Computed values

| crystal | system | theory | remark | result |
|---|---|---|---|---|
| H diffusion in tetragonal MoSi2 from the subsurface toward the Si-terminated (112) facet | the most weakly bound atom of an adsorbed layer of 9.7 H atoms/nm² (8 per cell), with the others left on the surface, from its most stable site 2.15 to 4.3 Å deep to that up to 2.15 Å deep | rev-vdW-DF2 | not checked against measurements; a lower minimum on the inner side makes the barrier from there higher | overall barrier height excluding zero-point energy 0.21 eV; ZPE(TS) − ZPE(IS) -0.07 eV; attempt frequency ν_0 (T = 300 °C) 1.2e+13 s⁻¹ |
| α-cristobalite SiO2(101) with 4.9 single silanols per nm² | etch step (*O)Si(OH)3 + H3PO4(g) → *OH + Si(OH)3(OPO(OH)2)(g) (H3PO4 breaking the last Si-O back bond; once the site has reacted with 2 H2O), 1.63 nm² cell | HSE06-D3(BJ)//r2SCAN+rVV10 with a CCSD(T) cluster correction | r2SCAN+rVV10 missed its lab check on barriers; a better way to the gas may need less | effective barrier (largest energy rise from an earlier to a later state along the pathway, including desorption) 2.00 eV |
| H-terminated Si(110) (one H per surface Si atom) | etch step (*Si)SiH3 + H(g) → *Si• + SiH4(g) (H• breaking the last Si-Si back bond; once the site has reacted with 2 H2), 1.25 nm² cell | HSE06-D3(BJ)//r2SCAN+rVV10 | this method missed its lab check on barriers; no saddle was found; semilocal DFT tends to lower or remove radicals' barriers | effective barrier (largest energy rise from an earlier to a later state along the pathway, including desorption) 0.34 eV |
| O diffusion into the Cu(100) surface | 1.7 O atoms/nm², from its most stable site on the surface to that up to 2.15 Å deep | r2SCAN+rVV10 on rescaled rev-vdW-DF2 geometries | - | overall barrier height excluding zero-point energy 2.64 eV |
| N diffusion into the Ru(0001) surface | 1.7 N atoms/nm², from its most stable site on the surface to that up to 2.15 Å deep | BEEF-vdW on rescaled rev-vdW-DF2 geometries | - | overall barrier height excluding zero-point energy 2.70 eV |
| Si0.5Ge0.5(100) (2×1) reconstruction with one Cl on each atom of the dimers | etch step (*Si)SiCl3 → *SiCl + SiCl2(g) (SiCl2 leaving; once the site has reacted with 2 Cl2), 1.22 nm² cell | ωB97M-V//r2SCAN+rVV10 | r2SCAN+rVV10 missed its lab check on barriers; a better way to the gas may need less; includes the strain of a crowded layer; one random arrangement of the alloy | overall activation energy with desorption included, taken as the largest climb from any state to a later one 0.90 eV |
| Si in-diffusion at Al/Ni-terminated NiAl(110) | 1.4 Si atoms/nm², from its most stable site on the surface to that 2.15 to 4.3 Å deep | RPBE on rescaled rev-vdW-DF2 geometries | not checked against measurements | overall barrier height excluding zero-point energy 3.73 eV |
| Re(0001) with 1.0 Cl/nm² on the terrace | etch step *Re + *Cl → ReCl(g) (the Re is an adatom, and takes Cl from the terrace), 1.05 nm² cell | r2SCAN+rVV10 | not checked against measurements; the open-shell product is less sure | overall activation energy with desorption included, taken as the largest climb from any state to a later one 6.84 eV |
| N outdiffusion at Mo(321) (stepped surface) | 1.8 N atoms/nm², from its most stable site 2.15 to 4.3 Å deep to that up to 2.15 Å deep | BEEF-vdW on rescaled rev-vdW-DF2 geometries | - | overall barrier height excluding zero-point energy 0.86 eV |
| W(110) with 8.0 F/nm² on the terrace | etch step *WF3 + *F → WF4(g) (the W is an adatom, and takes F from the terrace), 1.13 nm² cell | RPBE//r2SCAN+rVV10 | not checked against measurements; a higher saddle may lie on the way; a structure isn't fully relaxed | overall activation energy with desorption included, taken as the largest climb from any state to a later one 2.67 eV |
| inward diffusion of H at the Pt(111) surface | the most weakly bound atom of an adsorbed layer of 14.8 H atoms/nm² (7 per cell), with the others left on the surface, from its most stable site up to 2.15 Å deep to that 2.15 to 4.3 Å deep | RPBE on rescaled rev-vdW-DF2 geometries | not checked against measurements | overall barrier height excluding zero-point energy 0.19 eV |
| N diffusion into the Ir(111) surface | the most weakly bound atom of an adsorbed layer of 10.3 N atoms/nm² (6 per cell), with the others left on the surface, from its most stable site up to 2.15 Å deep to that 2.15 to 4.3 Å deep | rev-vdW-DF2 | not checked against measurements | overall barrier height excluding zero-point energy 2.21 eV; ZPE(TS) − ZPE(IS) -0.04 eV; attempt frequency ν_0 (T = 300 °C) 9.8e+12 s⁻¹ |